First-principles data

When B on N's site next to Be on B's site in h-BN (P63/mmc) (at the measured lattice, charge 0, spin 1/2, about Cs symmetry, nucleus: B with 2 B at 1.59 Å, part of the defect and with the most spin) is calculated with hybrid DFT (HSE06), the ¹¹B quadrupolar coupling constant C_Q is -6.15 MHz, the quadrupolar asymmetry parameter η_Q is 0.71, the integrated spin magnetization in the atom's Voronoi volume is 0.548 electrons, the l = 0 projected spin population in the atom's PAW sphere is 0.025 electrons and the PAW-sphere p spin population of the atom is 0.261 electrons.